At the LDA level, the (010) surface of GeSiN2O (Cc) (11.3 Å film) (remark: doubtful: it includes the strain energy of another functional's geometry) shows a surface energy of 2.1 J/m2.
According to PBEsol, Ge2 S1 Te1(010) surface (Cm, No. 8) (6.0 Å film) (remark: doubtful: it includes the strain energy of another functional's geometry) has a surface energy of 0.5 J/m2.
According to HSE06+D3(BJ), a free-standing 2D crystal of S3 Sb4 Se3 (Pm, No. 6) (2 layers) has an ionization energy of 5.5 eV.
At the PBE level, Au1 Cu1(100) surface (Pmmn, No. 59) (8.4 Å film) (remark: doubtful: it includes the strain energy of another functional's geometry) shows a surface energy of 1.2 J/m2.